Computed values

Task: estimate the rev-vdW-DF2 result for MgPbO2 [P4/nmm].
Answer: volume 18.3 Å^3/atom